Computed values

When the reaction Si-O + H2O → Si-OH + H-O of one molecule with one Si-O bond in phosphorus-doped oxide (PSG) with 1 P per 8 Si (Si<sub>32</sub>P<sub>4</sub>O<sub>74</sub> cell) (mean over 3 typical bonds) is calculated with r2SCAN on r2SCAN+rVV10 geometries (remark: barely checked against measurements; the glass is a bond-switching model; probably about 0.2 eV too low, to judge by coupled cluster on molecules; at some sites it includes a lasting rearrangement of the glass), the transition-state energy (relative to the free gas and the empty glass) is 1.60 eV.
We ran HSE06 (relaxed in HSE06) + transition-state theory with r2SCAN prefactors on oxygen vacancy in amorphous indium–gallium oxide (In:Ga atomic ratio 3:1) (180-atom sample no. 2) (remark: a learned potential made the glass; not checked against measurements) and found that its log10 of the defect's diffusivity in cm²/s (charge +2, at 100 °C) is -23.8, its log10 of the defect's diffusivity in cm²/s (charge +2, at 200 °C) is -18.9, its log10 of the defect's diffusivity in cm²/s (charge +2, at 300 °C) is -15.7 and its log10 of the defect's diffusivity in cm²/s (charge +2, at 400 °C) is -13.5.
When the gas-phase ion-pair formation e⁻ + SnMe(NH2)2 → SnMe(NH2)⁺ + NH2⁻ + e⁻ is calculated with CCSD(T)//ωB97X-D3(BJ) (remark: not checked against measurements), the thermochemical threshold energy at 0 K is 8.94 eV.
When vacancy-mediated migration of germanium in TaSi<sub>2</sub> (P6<sub>2</sub>22, hexagonal) (on Si's site, paired with a vacancy of Si, rich limits set by the pure elements or spontaneous vacancies, ignoring other compounds) is calculated with r2SCAN meta-GGA (remark: this method missed its lab check; diffusion in real samples may be far faster), the activation energy of diffusion with equilibrium vacancies (Ta-rich) is 1.98 eV and the activation energy of diffusion with equilibrium vacancies (Si-rich) is 2.66 eV.
When F on C's site next to a vacancy of Si in 4H-SiC (P63mc) (on the hexagonal site of Si and the quasi-cubic site of C, net spin 2 μB at charge +1 and 1 μB at charge 0, in a metastable form at charge 0) is calculated with r2SCAN meta-GGA, the mass-weighted displacement ΔQ between the charge states (+1/0) is 0.78 amu^½ Å and the largest displacement of an atom between the charge states (+1/0) is 0.06 Å.
We ran RPBE on r2SCAN geometries on vacancy-mediated migration of cobalt in NbC (Fm-3m, cubic) (on C's site, paired with a vacancy of C) (remark: not checked against measurements; the ideal crystal is unstable in this method; activation energies built on it missed their lab check) and found that its migration barrier (in all three dimensions) is 2.14 eV and its top of the highest hop in which the guest moves (above the lowest guest-vacancy pair) is 1.18 eV.
When atomic Cl on the unpassivated (-111) facet of m-HfO<sub>2</sub> (coverage 0.76 per nm²) is calculated with r2SCAN+rVV10 (remark: not checked against measurements), the adsorption energy (negative if bound) is -1.74 eV and the adsorption energy (against half a free Cl2 molecule) is -0.43 eV.
We ran RPBE on S substituting for Al at the metastable form of the coincidence interface of NiAl(110) with N-terminated wurtzite AlN(000-1) (one solute atom per 0.93 nm², matched at 8:11 surface cells, rotated by 12.4°, AlN strained by 3.7% and -2.7%) (remark: the same calculation in r2SCAN missed its lab check; an idealized interface, with no sites tried inside the AlN; the clean interface may be only metastable; the conductor would break within itself first; the fracture surfaces are metastable) and found that its Rice-Wang change in the work of separation per solute atom (negative if embrittling) (solute on the NiAl fracture surface) is -1.46 eV.
When the reaction Cu(iPr-amd)* → Cu(CH3CH(CH2)NC(CH3)NCH(CH3)CH3)* + H* on Al-terminated θ-CuAl2(001) precovered with 21.9 Cu per nm² (1.83 nm² cell, iPr-amd: N,N'-diisopropylacetamidinate) is calculated with rev-vdW-DF2 (remark: the surface itself rearranges; counts from the reactant's rearranged layer; the top may be too high, as its layer is in a higher form than the reactant's; the layer is metastable), the C-H distance in the transition state (breaking bond) is 1.76 Å, the magnitude of the transition state's imaginary frequency (rigid slab) is 881 cm-1, the net Bader charge on the adsorbate in the transition state is -0.52 e and the zero-point correction to the forward barrier is -0.20 eV.
We ran rev-vdW-DF2 on the reaction Ru(PF3)5(g) + 3 CH3CH2I(g) + 15 H2(g) → Ru(s) + 3 C2H4(g) + 5 PH3(g) + 15 HF(g) + 3 HI(g) (remark: this method missed its lab check, putting depositions too far uphill) and found that its electronic reaction energy is 12.68 eV, its reaction free energy with each gas at 1 bar (200 °C) is 6.75 eV, its reaction free energy with each gas at 1 bar (300 °C) is 5.42 eV and its reaction free energy with each gas at 1 bar (400 °C) is 4.13 eV.
We ran r2SCAN meta-GGA on a Zn atom (bonded to 4 O; 3.92 Å from the defect) at an O vacancy (charge +2; the missing O was bonded to 4 In; nearest metals In at 2.4 Å, In at 2.6 Å, In at 2.6 Å, In at 2.7 Å and Ga at 3.8 Å) in amorphous multicomponent oxide with In, Ga and Zn cations in a mole ratio of 3:2:1 (remark: such values missed their lab check; a learned potential made the glass) and found that its quadrupole coupling C_Q of ⁶⁷Zn is 17.3 MHz and its field-gradient asymmetry η is 0.60.
We ran HSE06 on r2SCAN geometries on a Zn atom (bonded to 4 O; 3.52 Å from the defect) at an O vacancy holding one H (charge +1; as H on metal; the missing O was bonded to 4 Zn; nearest metals Zn at 2.1 Å, Zn at 2.3 Å, Zn at 2.4 Å, Zn at 2.6 Å and Zn at 3.3 Å) in amorphous multicomponent oxide with In, Ga and Zn cations in a mole ratio of 1:1:4 (remark: such values missed their lab check; a learned potential made the glass; includes a lasting rearrangement of the glass) and found that its quadrupole coupling C_Q of ⁶⁷Zn is 26.8 MHz.